Computed values

- clean surface of Al2O3 in the amorphous phase, Cl atom (bonded to Ti, and to Al of the surface; one of 2 alike) of intact adsorbed TiCl4, areal coverage of 0.90 per square nanometer: r²SCAN on r²SCAN+rVV10 geometries (remark: one small patch, and a learned potential made the glass; at best metastable, as a reacted form is lower) Bader charge of Cl (ground state) -0.72 e, Bader charge of Cl (with the core hole, counting its charge) 0.01 e, adsorbate's gain of Bader electrons with the core hole (which overstates the charge transfer) 0.16, range of the initial-state Cl 2p3/2 shifts over the like atoms (highest less lowest) 0.06 eV
- magnesium oxide (MgO), Mg-site Ga next to Mg-site Ga, charge -1, spin 1/2, about C2h symmetry, nucleus: O with 5 Mg at 2.01 to 2.11 Å, 2.44 Å from the atom with the most spin, mean of 2 alike: DFT-HSE06 (remark: this charge is never the stable one) net p spin on the atom (in its PAW sphere) 0.034 electrons
- bismuth grain-boundary diffusion along the CSL Σ5 (210)[001] symmetric tilt boundary in face-centred cubic copper: DFT-r2SCAN (remark: this method missed its lab check) activation energy including any defect formation (along [001]) 1.64 eV, activation energy including any defect formation (along [1-20]) 1.88 eV
- amorphous gallium zinc oxide with an atomic Ga:Zn ratio of 1:1, Zn atom (bonded to 4 O at 1.90 to 1.99 Å), non-defective cell, melt-quench realization 6: LAK on r²SCAN geometries (remark: such values missed their lab check; a learned potential made the glass) quadrupole coupling C_Q of ⁶⁷Zn -9.8 MHz
- polar orthorhombic (Pca21) Hf0.5Zr0.5O2 with Ba on 3.12% of the cation sites and compensating vacancies on 1.56% of the O sites, clamped to the polar phase's (001) plane at +3% biaxial strain, in its own lowest orientation, one quasi-random Zr16Hf15BaO63 cell: r²SCAN+rVV10 effective coordination number of Ba 6.8, mean bond length of Ba 2.618 Å, effective coordination number of Hf 6.3, mean bond length of Hf 2.132 Å, effective coordination number of Zr 6.4, mean bond length of Zr 2.149 Å
- hydroxylated m-HfO2(-111) (2.3 terminal OH and 2.3 μ-OH per nm²), band of the Hf-O stretch of OH bonded to two Hf (mixed with the antisymmetric W-F stretch of F bonded to Hf and W; antisymmetric Hf-O stretch of O bonded to three Hf and W; the lower in wavenumber of 2 such; one mode per cell) at the reacting site after the step O-H* + WF6 → O-WF5* + HF, in-plane cell area of 1.3 nm²: DFT-PBEsol (remark: such values missed their lab check in r2SCAN+rVV10; other bonds also changed, which the equation doesn't show; the product may have lower forms; less sure, as it couples to atoms that were held) harmonic wavenumber 434 cm-1
- clean r-SnO2(110), reaction Hf(NMe2)4 → Hf(NMe2)3* + NMe2* (dissociative adsorption), A = 1.29 nm² per surface cell: r²SCAN+rVV10 (remark: charge probably enters the slab's conduction band, so it's sensitive to the k-mesh and method; its electronic state is in doubt; sensitive to the slab's thickness; the saddle covers only a later part of the step) zero-point correction to the transition-state energy (relative to the separated reactants) -0.04 eV
- antipolar orthorhombic (Pbca) ZrO2 co-doped with 3.12 cat.% Mg and 6.25 cat.% Ta, no applied stress, one SQS realization with cell contents Zr29Ta2MgO64: DFT-PBEsol (remark: not checked against measurements) shortest edge of the pseudocubic cell 5.008 Å, middle edge of the pseudocubic cell 5.061 Å, longest edge of the pseudocubic cell 5.235 Å
- a-In–Ga–Zn–O with cation ratio In:Ga:Zn = 4:1:1, O atom (neighbours Ga at 1.84 Å (which has 5 O), In at 2.09 Å (5 O), In at 2.17 Å (6 O)), no defects, quench #6, broadening = 1 eV, energy calibrated to expt. ZnO peak: r²SCAN with a full core hole (remark: such values missed their lab check; a learned potential made the glass) onset of the O K-edge absorption (where the cross-section reaches 0.25 Mb) 531.78 eV, centroid of the O K-edge absorption (over 528 to 548 eV) 538.45 eV, peak energy of the O K-edge absorption (1st of 2 peaks) 533.6 eV, peak energy of the O K-edge absorption (2nd of 2 peaks) 539.1 eV
- a-In–Ga–Zn–O with cation ratio In:Ga:Zn = 5:1:6, O atom (bonded to 1 In and 3 Zn at 1.95 to 2.29 Å), non-defective cell, melt-quench realization 5: r²SCAN with semicore states (remark: such values missed their lab check; a learned potential made the glass) quadrupole coupling C_Q of ¹⁷O 3.83 MHz
- reaction Hf(N(CH3)2)(NH3)(Cp)* → Hf(N(CH3)2)(NH2)(Cp)* + H* on Hf/N-terminated HfN(100): rev-vdW-DF2 (remark: the barrier may be too low, as DFT didn't follow the whole path) N-H distance in the transition state (breaking bond) 1.35 Å, magnitude of the transition state's imaginary frequency (rigid slab) 1293 cm-1, net Bader charge on the adsorbate in the transition state -0.61 e, zero-point correction to the forward barrier -0.18 eV
- Sn_4 cluster on a 1T-PtSe2 monolayer, most stable three-dimensional or standing geometry: r²SCAN+rVV10 (remark: the program warned about an electronic state) shortest Sn-Sn distance within the cluster 2.87 Å, shortest distance to a surface Se atom 2.97 Å, net Bader charge on the cluster 1.00 e, net Hirshfeld spin moment on the cluster 0.3 μB, adhesion energy against the free cluster frozen in this shape (positive if bound) 2.25 eV
- AlN in P63mc, ordered alloy with B on 1 of 4 Al sites, wurtzite structure, neutral Al3BN4 cell of symmetry Cm, B fills whole (0001) planes, in shear on (10-10) along [-12-10], other stresses relaxed: DFT-r2SCAN (remark: not checked against measurements; the cell distorts with no load, and only one orientation of that was followed; B has broken a bond, so the cell is no longer wurtzite; earlier instabilities weren't tested) ideal shear strength (first peak of the true stress) 12.3 GPa, engineering shear strain at the peak stress 21 %, change in the ideal shear strength from the pure host's -38.0 %
- Ga dangling bond with two As and one O back-bond near the Al2O3/cation-terminated In0.5Ga0.5As(001) interface, 0.5 Å into the In0.5Ga0.5As from interface 1, the upper cation-terminated (001) face of In0.5Ga0.5As against Al2O3, total charge 0, reaction: Ga-H → H in one of that atom's back bonds: RPBE + transition-state theory with a kT/h prefactor (remark: one path at one site in one model; the bonds that change differ from those named; not checked against measurements) log10 of the zero-point-corrected forward rate per second (at 125 °C) -2.7, log10 of the zero-point-corrected forward rate per second (at 400 °C) 3.9
- amorphous In-Ga-Zn oxide (In:Ga:Zn = 1:2:1), O atom (bonded to 2 Ga and 1 Zn; to 2 Ga and 2 Zn without the defect; 2.91 Å from the defect) at an O vacancy with one H 3.3 Å away (charge -1; as H on metal; the missing O was bonded to 2 Ga and 1 Zn; the metals nearest to the vacant site are In at 1.5 Å, Ga at 1.8 Å, Zn at 2.1 Å, In at 3.2 Å and Ga at 3.3 Å): LAK on r²SCAN geometries (remark: such values missed their lab check; a learned potential made the glass; metals trap two of the electrons, and in HSE06 such forms are almost never as stable as charge +1) quadrupole coupling C_Q of ¹⁷O 4.97 MHz
- the aqueous cleavage of the Ta-O bond of TaO(OH)2-OTaO(OH)2 (a cluster model of Ta2O5) by HF, 4 further explicit waters, etchant at 1 mol/L, a path on which the metal first binds the new group: PBE0-D3(BJ)/SMD//B3LYP-D4 (remark: this method missed its lab check; includes the metal's uptake of water; the metal may hold too few waters; forms with a further bridge, which can be much lower, were left out) Gibbs energy of the reactant complex relative to the separated reactants (25 °C) -68.6 kJ/mol, Gibbs energy of the first transition state relative to the separated reactants (Ta-F forms and H transfer, 25 °C) -48.9 kJ/mol, Gibbs energy of the first intermediate relative to the separated reactants (with the bond whole and a new group other than water on the metal, 25 °C) -106.7 kJ/mol, Gibbs energy of the second transition state relative to the separated reactants (2 H transfers, 25 °C) -46.3 kJ/mol, Gibbs energy of the second intermediate relative to the separated reactants (with the bond whole and a new group other than water on the metal, 25 °C) -80.2 kJ/mol, Gibbs energy of the product complex relative to the separated reactants (25 °C) -73.7 kJ/mol
- CH3CH(CH3)CH3* → CH3CH(CH2)CH3* + H* on the Al-terminated Ni2Al3(10-11) surface: RPBE//rev-vdW-DF2 (remark: the reactant is unbound in this method, so this means little) activation barrier from the adsorbed reactant 1.30 eV
- monoclinic (P21/c) Hf0.5Zr0.5O2 with S on 1.56% of the anion sites, stress-free, one quasi-random Hf16Zr16O63S cell: r²SCAN+rVV10 (remark: not checked against measurements) Hill bulk modulus 179 GPa, Hill shear modulus 100 GPa
- wurtzite GaN in P63mc, In on Ga's site next to a vacancy of N, charge +2, spin 1/2, about Cs symmetry, nucleus: Ga with 4 N at 1.92 to 1.99 Å, 6.33 Å from the atom with the most spin, mean of 2 alike: r²SCAN on HSE06 geometries (remark: rough, as it's sensitive to the k-mesh; the isotropic part lacks core polarization; in a test radical the isotropic part was over 25% off the all-electron value) isotropic ⁶⁹Ga hyperfine coupling a 17.0 MHz, axial ⁶⁹Ga hyperfine coupling b (A∥ = a + 2b) 1.13 MHz
- gaseous Pt(CO)3(NMe3), name: tricarbonyl(trimethylamine)platinum: binary-encounter-Bethe (BEB) theory on G0W0 levels//ωB97X-D3(BJ) (remark: not checked against measurements) total electron-impact ionization cross section at 8 eV 0.0102 Å², total electron-impact ionization cross section at 10 eV 0.760 Å², total electron-impact ionization cross section at 12 eV 2.05 Å², total electron-impact ionization cross section at 15 eV 4.18 Å², total electron-impact ionization cross section at 20 eV 9.65 Å², total electron-impact ionization cross section at 30 eV 18.3 Å²
- interstitial H near the interface between nitrided SiO2 and the (11-20) face of 4H-SiC, 2.1 Å into the amorphous SiO2 from interface 1, bonded to 1 N at charge +1, bonded to 1 Si at charge -1, Fermi level at the VBM of 4H-SiC, against H2 molecules: HISS (remark: one site in one model; its rebonding leaves an atom further out short of a bond; not checked against measurements) formation energy (charge 0) 2.02 eV
- amorphous indium zinc oxide with an atomic In:Zn ratio of 1:5, 11 O atoms (those within 4 Å of the defect) at interstitial H (charge -1; as H on metal; nearest metals Zn at 1.7 Å, In at 1.9 Å, Zn at 2.7 Å, Zn at 2.8 Å and Zn at 3.0 Å): DFT-r2SCAN (remark: not checked against measurements; a learned potential made the glass; usually not the lowest form at this charge; includes a lasting rearrangement of the glass; without the cell's charged background, about 0.2 eV higher per unit of positive charge) mean initial-state O 1s binding-energy shift (relative to the same atoms without the defect) 0.01 eV
- bare (010)-oriented β-Ga2O3 surface, surface O atom (bonded to 2 Ga, and to Al of the adsorbate; 0.4 Å above the adsorbate-free surface's top heavy atom) beside reacted AlMe3 (split into C2H6Al (on Ga and O) and CH3 (on Ga)), areal coverage of 0.73 per square nanometer: r²SCAN+rVV10 (remark: the surface is metastable, as it has a lower form; other products may be lower) shortest bond length O-Ga 1.89 Å, longest bond length O-Ga 1.91 Å, bond length O-Al (to the adsorbate) 1.81 Å
- amorphous InGaZnO4 with 6.9 OH per nm², band of the wag of SiH2 bonded to N and O (mixed with the scissor of SiH2 bonded to N and O; one mode per cell) at the reacting site before the step O-H* + O-SiH2(NEt2)* → (O)2SiH2* + HNEt2 (earlier: SiH2(NEt2)2 binds at O-H and loses NEt2 as HNEt2), 1.2 nm² cell: r²SCAN+rVV10 (remark: not checked against measurements; one small patch, and a learned potential made the glass) infrared intensity (per cell, field normal to the surface) 0.0 km/mol
- GaAlSb2 in P-4m2, Sr on Al's site, an ordered alloy: DD-RSH-CAM (remark: spin-orbit coupling matters here, and is left out; may be too deep; this method missed its lab check) transition level above valence band (0/-1) 0.23 eV, transition level below conduction band (0/-1) 0.94 eV
- amorphous indium gallium oxide with an atomic In:Ga ratio of 1:1, O atom (bonded to 3 In and 1 Ga; 3.11 Å from the defect) at an O vacancy with one H 2.1 Å away (charge -1; as H on metal; the missing O was bonded to 1 In and 2 Ga; the metals nearest to the vacant site are Ga at 1.4 Å, In at 1.7 Å, Ga at 2.5 Å, Ga at 3.4 Å and Ga at 3.4 Å): DFT-r2SCAN (remark: such values missed their lab check; a learned potential made the glass; the structure isn't a minimum in HSE06; metals trap two of the electrons, and in HSE06 such forms are almost never as stable as charge +1; the sign means little, as η is near 1) quadrupole coupling C_Q of ¹⁷O -1.33 MHz, field-gradient asymmetry η 0.93
- tetragonal hafnium silicate (HfSiO4) in #141, Ru at an interstitial site, in the most stable geometry along its diffusion pathway: DFT-HSE06 (remark: the supercell may bias an open shell's anisotropy; not checked against measurements) lowest principal value of the elastic dipole (positive if it expands the crystal) (charge +1, Fermi level at the valence band top) 7.2 eV, middle principal value of the elastic dipole (positive if it expands the crystal) (charge +1, Fermi level at the valence band top) 12.9 eV, highest principal value of the elastic dipole (positive if it expands the crystal) (charge +1, Fermi level at the valence band top) 17.8 eV
- orthorhombic Al6Re in #63, off-center substitutional Cl at the Al site, Al at the 8f position: DFT-PBEsol (remark: not checked against measurements; a lower pair with a displaced host atom isn't counted; only metastable, as the same atoms are lower as a pair) formation energy relative to that of Cl's most stable site (extreme Al-rich limit, where a native defect costs no energy) 1.16 eV, formation energy relative to that of Cl's most stable site (extreme Re-rich limit, where a native defect costs no energy) 0.02 eV, formation energy relative to that of Cl's most stable site (chemical potentials midway between their two extremes) 0.24 eV
- hydroxylated α-cristobalite SiO2(101) (single silanols, 4.9 OH/nm²), band of the Si-O stretch of O bonded to Si and Zr (mixed with the Zr-O stretch of O bonded to Si and Zr; one mode per cell) at the reacting site after the step Zr-O-H* + HfCl4 → Zr-O-HfCl3* + HCl (earlier: ZrCl4 binds at O-H and loses Cl as HCl, then H2O replaces the grafted group's Cl with OH, releasing HCl (three times)), in-plane cell area of 1.6 nm²: rev-vdW-DF2 (remark: the product may have lower forms) mean length of the stretching bonds 1.632 Å
- sulfur-vacancy–nitrogen complex near the interface of amorphous-Al2O3-capped monolayer MoS2, 1L-MoS2 side of interface 1, defect-interface separation 1.5 Å: r²SCAN+rVV10 (remark: one site in one model; the same calculation in HSE06 missed its lab check) transition level above valence band of monolayer MoS2 (+1/0) 0.12 eV, transition level above valence band of monolayer MoS2 (0/-1) 0.65 eV
- a-In–Ga–Zn–O with cation ratio In:Ga:Zn = 3:1:1, O atom (bonded to 2 In, 1 Ga and 2 Zn at 2.08 to 2.33 Å), non-defective cell, melt-quench realization 8: LAK on r²SCAN geometries (remark: such values missed their lab check; a learned potential made the glass) quadrupole coupling C_Q of ¹⁷O 1.98 MHz
- outward migration of atomic fluorine at the silicon-terminated (10-12) surface of TaSi2, 9.8 F/nm² adlayer (10/cell), weakest-bound atom, 2.15–4.3 Å deep → subsurface ≤ 2.15 Å deep, most stable site of each range, rest on the surface: RPBE on rescaled rev-vdW-DF2 geometries (remark: not checked against measurements; the layer reconstructs the surface, and other reconstructions may be lower; metastable, as a structure with a displaced host atom lies lower; the saddle leads to a state with a displaced host atom; not the effective barrier, as the route passes a lower minimum that would trap the atom) energy of the saddle point relative to the starting site (without zero-point energy) 0.60 eV